Calculated properties

compound & symmetry & system & method & result & expt. \\
\hline
HfO2 & P42/nmc & (100) surface, 7.2 Å film & PBE & average nearest-neighbor distance 2.023 angstrom; distance between the top and bottom atomic planes of the slab 5.688 angstrom; shortest interatomic distance d_min 2.008 angstrom & - \\
beta-silicon nitride & #176 & (0001)-oriented surface, 5.9 Å film & LDA & electron affinity (EA) 4.21 eV & Si3N4 (amorphous): electron affinity 2.1 eV \\
delafossite silver aluminate & #166 & (11-20)-oriented surface, 4.3 Å film & SevenNet-l3i5 (machine-learned potential) & surface energy per unit area 1.17 J/m² & - \\
ordered Nb0.5Ta0.5Mo & #225 & (1 1 0)-oriented surface, 4.5 Å film & PBE & theoretical VBM–CBM gap 0.00 eV & - \\